Formula  Case  Method  Remark  Result
an O vacancy in amorphous In-Ga-Zn oxide (In:Ga:Zn = 1:3:2)  mean over sites, Fermi level at the conduction band minimum, against ½O2  HSE06  a learned potential made the glass; not checked against measurements  formation energy (charge +2) 4.22 eV; formation energy (charge 0) 3.63 eV
gas-phase reaction Ag(NMe2) → Ag + NMe2  -  ωB97M(2)//PBE0-D3(BJ)  not checked against measurements  bond dissociation enthalpy at 298 K 119.4 kJ/mol
natively oxidised tungsten (modelled by amorphous WO3 with 4.1 OH per square nanometre) against amorphous HfO2 with 6.7 OH per square nanometre  initial uptake of tetrakis(dimethylamido)hafnium after the inhibitor trimethoxy(propyl)silane (100 Pa; a full layer wherever it stays), gas-phase precursor at a pressure of 10 Pa  transition-state theory on r²SCAN+rVV10 (no better than guessing on published processes)  this method missed its lab check on sticking probabilities; first steps on ideal surfaces, not a film's selectivity; one patch of a glass that a learned potential made; the limits are for a further step that takes 1 s or no time; this approach missed its lab check on selectivity; uptake on oxidised W is rough  lower limit of log10 of the uptake rate on oxidised W over that on HfO2 (150 °C) -0.7; upper limit of log10 of the uptake rate on oxidised W over that on HfO2 (150 °C) 11.1
(O2)_i in amorphous In–Ga–Zn–O (In:Ga:Zn = 3:1:1)  void-adjacent site where it sits as triplet O2 in charge state 0, neither O bonded to a metal, E_F at the CBM, relative to O2 gas  HSE06 (relaxed in HSE06)  a learned potential made the glass; not checked against measurements, and a related check on crystals missed; without dispersion; one site in one model  formation energy (charge 0) 0.37 eV; formation energy (charge -1) -0.09 eV; formation energy (charge -2) -0.03 eV
HfSiO4/Si(001)  O atom (bonded to 2 Si at 1.61 to 1.64 Å with an angle of 134°; 0.8 Å into the amorphous HfSiO4 from the interface) in a stack  PBEsol ΔSCF on HSE06 geometries  atoms' shifts narrowly missed their lab check; one small model of the interface  core-level O 1s binding-energy shift (relative to the mean line inside the amorphous HfSiO4) 0.50 eV; initial-state part of the O 1s shift (relative to the mean line inside the amorphous HfSiO4) 0.55 eV; final-state (screening) part of the O 1s shift (relative to the mean line inside the amorphous HfSiO4) -0.05 eV
low-density a-InGaZnO4 (ρ = 4.75 g/cm³)  Ga atom (bonded to 4 O at 1.81 to 1.94 Å) (the higher in coupling of 2 such), undefected host, quenched structure no. 1  LAK on r²SCAN geometries  such values missed their lab check; a learned potential made the glass  quadrupole coupling C_Q of ⁷¹Ga 24.8 MHz
bare copper(111)  reaction HfCp(NMe2)3 → Hf(C5H5)(NMe2)2* + NMe2* (HfCp(NMe2)3 = (cyclopentadienyl)tris(dimethylamido)hafnium) at a full inhibitor layer of methanesulfonic acid (bound by MeSO3H → CH3SO3* + ½ H2; 5.4 per nm²), 1.48 nm² periodic slab model  r²SCAN+rVV10  not checked against measurements; a surface atom is drawn up, over an unknown barrier; includes a rearrangement of the surface; the inhibitors move aside, over an unknown barrier; the reference layer relaxed to a lower form  reaction energy (from the separated reactants to the adsorbed products) 0.58 eV
gaseous AlCl2(OSiH3)  name: dichloro(siloxo)aluminium  PBE0-D3(BJ)//ωB97X-D3(BJ)  not checked against measurements  vertical ionization energy 10.87 eV; adiabatic ionization energy 10.49 eV; adiabatic electron affinity 1.24 eV; anion vertical detachment energy 2.61 eV
In-Zn-O in the amorphous phase (In:Zn at. ratio 1:1)  O atom (bonded to 1 In and 3 Zn; 3.55 Å from the defect) at interstitial H (charge -1; as a hydroxyl; nearest metals Zn at 2.4 Å, Zn at 2.4 Å, Zn at 2.5 Å, In at 2.7 Å and In at 3.0 Å)  HSE06 on r²SCAN geometries  such values missed their lab check; a learned potential made the glass; it may ionize in a larger cell; metals trap two of the electrons, and in HSE06 such forms are almost never as stable as charge +1  quadrupole coupling C_Q of ¹⁷O -1.86 MHz
adsorbed cyclo-CH(O)CH2CH2CHCHCH2CH2CH on the (211) surface of iridium  -  rev-vdW-DF2  -  shortest bond from adsorbate O to surface Ir 1.93 Å; shortest bond from adsorbate C to surface Ir 2.14 Å; O-C bond length within the adsorbate 1.43 Å; longest C-C bond length within the adsorbate 1.54 Å
tantalum substituted on the hafnium site at the 180° domain wall on (010) in ferroelectric Pca2_1 HfO2  defect of charge +1 at (0, 0, 0) in paraelectric parent coordinates, one per 53 Å² of Pbca-like wall, tetragonal pattern inverted, polar layers unshifted, oxygen traversing the cation plane as the wall advances  LDA on r²SCAN+rVV10 geometries  not checked against measurements  barrier for the same area of wall without the defect 0.840 eV
amorphous InGaZnO_x (In/Ga/Zn molar ratio 2/3/1)  Ga atom (neighbours O at 1.80, 1.85, 1.90 and 1.92 Å; nearest metal Ga at 2.65 Å; 1.84 Å from the defect) at an O vacancy (charge +1; the missing O was bonded to 2 Ga and 1 Zn; nearest metals Ga at 1.8 Å, Zn at 2.1 Å, Ga at 2.2 Å, Zn at 2.8 Å and Ga at 3.2 Å)  LAK on r²SCAN geometries  not checked against measurements; a learned potential made the glass; it may ionize in a larger cell; the isotropic part lacks core polarization; this form is never the stable one in HSE06  isotropic ⁶⁹Ga hyperfine coupling 66.4 MHz; principal ⁶⁹Ga hyperfine value (smallest in size) 61.9 MHz; principal ⁶⁹Ga hyperfine value (middle in size) 63.2 MHz; principal ⁶⁹Ga hyperfine value (largest in size) 74.2 MHz